{"compound": "Sn2Pt2S3Se5", "space_group": "Pm", "method": "rev-vdW-DF2", "remark": "doubtful: it includes the strain energy of another functional's geometry", "formation energy [eV per atom]": -0.39}